Simulation summary

Formula; System; Theory; Remark; Height of the mobile cation above the layer's middle [Å]
single CuInP₂S₆-type layer of AgGaP₂Se₆; structure relaxed starting from a polar configuration; GGA-PBEsol; "the same calculation in r2SCAN+rVV10 missed its lab check; it has no polar well"; 0.000